DFT results

vacuum-separated ZrO2 (-111) slab containing 2 cation layers and constructed from the monoclinic structure (space group P21/c), 2 F in place of one O, substitution density 4 per 44 Å² on each surface; HSE06 on r2SCAN+rVV10 geometries (remark: not checked against measurements; it may have no barrier to the lower form; only metastable); surface energy (mean of both faces, relative to the crystal and free HF and H2O at 0 K) -0.89 J/m2; energy relative to the bulk monoclinic (P21/c) phase and free HF and H2O at 0 K -618.3 meV per cation; energy change from the bare film (per O replaced by 2 F, taking up HF and giving off H2O, negative if favorable) -1.322 eV; magnitude of the difference between its faces' vacuum levels 0.08 eV; change in ionisation energy from the bare film (from the bulk band edge, mean of both faces) 2.94 eV
a free-standing (100) film of 12 cation layers cut from polar orthorhombic (Pca21) HfO2, polar axis c, bare; PBEsol on r2SCAN+rVV10 geometries (remark: not checked against measurements); surface energy (mean of both faces) 1.64 J/m2; energy relative to the bulk monoclinic (P21/c) phase 275.2 meV per cation; energy of the crystal that it was cut from relative to the bulk monoclinic (P21/c) phase 60.0 meV per cation; magnitude of the difference between its faces' vacuum levels 0.00 eV
Rh (space group Fm-3m), (7 0 1)-oriented surface, vicinal to (100), no surface reconstruction; r2SCAN+rVV10 on rescaled PBEsol geometries (remark: not checked against measurements; run without spin, though a magnetic state lies lower); surface energy 3.13 J/m2
a free-standing (001) film of 6 cation layers cut from tetragonal (P42/nmc) Hf0.5Zr0.5O2, indexed on a 3.6 × 3.6 × 5.2 Å cell, Hf and Zr in alternate planes, with 2 × (O added as a peroxide) on each face per 26 Å² cell; LDA on r2SCAN+rVV10 geometries (remark: not checked against measurements); surface energy (mean of both faces, relative to the crystal and free O2 at 0 K) 1.60 J/m2; energy relative to the bulk monoclinic (P21/c) phase and free O2 at 0 K 510.6 meV per cation; energy of the crystal that it was cut from relative to the bulk monoclinic (P21/c) phase 84.5 meV per cation; energy change from the bare film (per O added as a peroxide, taking up O2, negative if favorable) -0.085 eV; magnitude of the difference between its faces' vacuum levels 0.00 eV
unsupported ultrathin film of rutile-phase TiO2 (P42/mnm) consisting of 4 cation planes parallel to (110), 2×1 slab model with a 38 Å² cross section, 2 H2O added to each of its two faces; r2SCAN+rVV10 (remark: this method missed its lab check); surface energy (mean of both faces, relative to the crystal and free H2O at 0 K) -0.12 J/m2; energy change from the bare film (per H2O taken up, negative if favorable) -1.143 eV
a free-standing (10-10) film of 6 cation layers cut from wurtzite (P63mc) AlN, 2×1 cell, with 2 HCl taken up on each face per 31 Å² cell; LDA on r2SCAN+rVV10 geometries (remark: not checked against measurements); surface energy (mean of both faces, relative to the crystal and free HCl at 0 K) -0.96 J/m2; energy relative to the bulk wurtzite (P63mc) phase and free HCl at 0 K -153.6 meV per cation; energy change from the bare film (per HCl taken up, negative if favorable) -3.292 eV
Rh2Si (space group Pnma), (0 1 1)-oriented surface, outer planes as cut: Rh2/Rh2/Rh2/Rh2 at depths of 0.0/0.9/1.3/2.2 Å, axes: 5.5 × 3.9 × 7.4 Å; optB88-vdW//rev-vdW-DF2 (remark: not checked against measurements); surface energy (at mid-range chemical potentials) 3.09 J/m2
a free-standing (11-20) film of 10 cation layers cut from wurtzite (P63mc) GaN, at -2% biaxial strain, bare; LDA on r2SCAN+rVV10 geometries (remark: not checked against measurements); surface energy (mean of both faces, relative to the equally strained crystal) 2.16 J/m2; energy relative to the bulk wurtzite (P63mc) phase without strain 373.3 meV per cation; energy of the equally strained crystal that it was cut from relative to the bulk wurtzite (P63mc) phase without strain 3.3 meV per cation; magnitude of the difference between its faces' vacuum levels 0.00 eV